Simulation summary

| crystal | space group | case | functional | remark | result | experiment |
|---|---|---|---|---|---|---|
| TaWS4 | P-6m2 | - | SevenNet-0 (machine-learned potential) | doubtful: it includes the strain energy of another functional's geometry | heat of formation -0.92 eV atom⁻¹ | - |
| InN | - | +3% biaxial strain in (0001), no Poisson relaxation | GFN1-xTB (tight binding) | - | minimum optical phonon frequency ω_min at the Γ point (imaginary modes negative) 68.68 cm⁻¹ | - |
| Ti2SrBaSe6 | P4/mmm | - | DFT (r2SCAN) | doubtful: it includes the strain energy of another functional's geometry | heat of formation -1.58 eV atom⁻¹ | - |
| 2H-SiC | - | under biaxial strain of +1.5% in the (0001) plane | non-SCC DFTB (tight binding) | - | strain-induced change in total energy 7.297 meV/atom; average in-plane stress (σ_xx + σ_yy)/2 (tensile > 0) 6.905 GPa | - |
| CaSr3Se4 | Cmmm | under biaxial strain of -0.8% in the (001) plane | PET-OMAD-S+D3(BJ) (machine-learned potential) | without LO-TO splitting | top zone-centre optical mode 207 cm⁻¹ | - |
| SnSi4C5 | R3m | -2.4% [1-100] uniaxial strain, lateral dimensions fixed | DFT-PBEsol | - | ⟨d_NN⟩ 1.891 angstrom; minimum distance from Sn to its nearest neighbors 2.040 angstrom; maximum first-shell Sn–neighbour separation r_max 2.182 angstrom | - |
| VInPb2O6 | P4/mmm | - | PET-MAD-S 1.6 (machine-learned potential) | - | elastic modulus C44 19.84 GPa; Poisson's ratio from the Hill-averaged bulk and shear moduli 0.369; isotropic aggregate V_P 5.042 km/s; polycrystalline shear wave velocity 2.300 km/s; θ_D from elastic constants 328.0 K | - |
| Ge7Si | Amm2 | - | PW91 | - | heat of formation 0.01 eV atom⁻¹ | - |
| AlLaO3 | Imma | +2.25% shear deformation between [100] and [010] | DFT-PBEsol | - | minimum optical phonon frequency ω_min at the Γ point (imaginary modes negative) 49.69 cm⁻¹; ⟨ε_∞⟩ 4.752; static refractive index n(0) averaged over directions 2.180 | unstrained AlLaO3 (R-3c): refractive index = 2 (single crystal, at 611 nm); unstrained AlLaO3 (phase not stated): electronic permittivity = 4 |
| B20 CoSi | - | - | DFT-PBEsol | - | atomic volume 10.5 A^3/atom | - |
| W2GeSi3 | I41md | - | DFT (LDA) | - | heat of formation -0.32 eV atom⁻¹ | - |
| MnCdSe2 | C2/m | - | DFT-PBEsol | - | unit cell dimension a 14.37 angstrom; lattice constant b 3.868 angstrom; c 6.763 angstrom; mass per unit volume 6.510 g cm⁻³; ⟨d_NN⟩ 2.709 angstrom; conventional unit cell angle β 118.0 ° | - |
| ZnCdSSe | Cm | under biaxial strain of +3% in the (010) plane | DFT-PBE | - | hole effective mass (harmonic mean over directions) 0.264 m0; average in-plane stress (σ_xx + σ_yy)/2 (tensile > 0) 2.769 GPa | - |
| NbZrHf2O8 | Pmm2 | - | SevenNet-0 (machine-learned potential) | without LO-TO splitting | top zone-centre optical mode 607 cm⁻¹ | - |
| GeSi7 | Pmm2 | +3% shear deformation between [100] and [010] | GFN1-xTB (tight binding) | doubtful: the gap is so narrow that the bands may be inverted | hole effective mass (harmonic mean over directions) 0.281 m0 | - |
| Al2PAs | Cm | - | DFT-PBE | - | bulk modulus B_0 75 GPa | - |
| Pb2SrBaO6 | P4/mmm | - | DFT-PBE | doubtful | DOS within ~0.2 eV of E_F 0.145 states/eV per atom | - |
| YAlO3 | R32 | -2% uniaxial strain along [0001] | MACE-MPA-0+D3(BJ) (machine-learned potential) | - | strain-induced change in total energy 2.439 meV/atom; uniaxial stress σ (positive in tension) -3.320 GPa | - |
| Ti2MoHfO8 | C222 | - | DFT-PBEsol | - | heat of formation -2.89 eV atom⁻¹ | - |
| Zr2NbN3 | I4/mmm | - | vdW-DF2 | - | DOS within ~0.2 eV of E_F 0.412 states/eV per atom | - |
| Ni2NdGe2 | I4/mmm | - | LAK | - | DOS within ~0.2 eV of E_F 0.853 states/eV per atom; spin polarization ratio near the Fermi energy -30.10 %; maximum local spin moment 2.882 μ_B | - |
| Sn4Ge9Si3 | P3m1 | - | PET-OMAD-S (machine-learned potential) | - | atomic volume 25.0 A^3/atom | - |
| TiGeN2O | Cc | +1.5% shear deformation between [001] and [100] | GW (G0W0@PBE) | - | calculated minimum vertical band gap 4.481 eV | - |
| ErBaPI2 | P-6m2 | at 6 GPa | rVV10 | - | net magnetization 0.57 μ_B/atom | - |